Simulation summary

Compound & Symmetry & System & Theory & Remark & Result \\
\hline
RhRuCa$_{2}$O$_{6}$(110) surface & C2/m & 8.9 Å thick & HSE06 & doubtful & electron affinity 4.8 eV \\
Ti5CN4 & I4/mmm & (110) surface, 6.3 Å film & HSE06 & - & mean density of states in a window of roughly ±0.2 eV centred on E$_{F}$ 0.254 states/eV per atom \\